Simulation summary

compound  system  theory  remark  lower bound on log10 of the Si3N4:SiO2 uptake-rate ratio at 150 °C  upper limit of lg(R_Si3N4/R_SiO2) at T = 150 °C
amorphous Si3N4 with 4.3 NH2/nm² and 4.3 NH/nm² vs amorphous SiO2 with 4.1 OH/nm²  initial uptake of HfCl4 after the inhibitor acetic acid (100 Pa; a full layer wherever it stays), partial pressure of the precursor: 10 Pa  transition-state theory on optB88-vdW//r2SCAN+rVV10 (no better than guessing on published processes)  r2SCAN+rVV10 missed its lab check on sticking probabilities; first steps on ideal surfaces, not a film's selectivity; one patch of a glass that a learned potential made; the limits are for a further step that takes 1 s or no time; the slab has a lower form; this approach missed its lab check on selectivity; uptake on Si3N4 may be too high; uptake on SiO2 may be too low  0.0  2.3